First-principles data

compound & system & theory & remark & arithmetic mean of the Voigt and Reuss bulk moduli [GPa] & Hill shear modulus, G$_H$ [GPa] \\
\hline
6.25 cat.% Al-doped tetragonal ZrO$_2$ (P42/nmc) with 1.56% compensating plus 3.12% uncompensated vacancies on the O sites & unstressed, disorder represented by a single Zr$_{30}$Al$_2$O$_{61}$ quasirandom cell & r2SCAN+rVV10 & not checked against measurements & 190 & 67 \\
tetragonal (P42/nmc) ZrO2 with Mg on 3.12% of the cation sites and Mo on 3.12% of the cation sites & stress-free, one quasi-random Zr30MgMoO64 cell & r2SCAN+rVV10 & not checked against measurements & 190 & 66 \\
polar Pca2₁ phase of Hf$_{0.5}$Zr$_{0.5}$O$_2$ with 18.8 cat.% Bi and compensating vacancies on 4.69% of O sites & unstressed, disorder represented by a single Hf$_{13}$Zr$_{13}$Bi$_6$O$_{61}$ quasirandom cell & r²SCAN & not checked against measurements; uncertain, as one strain is very soft & 178 & 66 \\